Simulation summary

RPBE predicts that substitutional ruthenium on the aluminum site in trigonal Al₃Ni₂ (space group P-3m1) (Al site, Wyckoff position 2d) (remark: not checked against measurements) has a formation energy relative to that of Ru's most stable site (extreme Ni-rich limit, where a native defect costs no energy) of 2.23 eV, a formation energy relative to that of Ru's most stable site (extreme Al-rich limit, where a native defect costs no energy) of 3.07 eV and a formation energy relative to that of Ru's most stable site (chemical potentials midway between their two extremes) of 2.52 eV.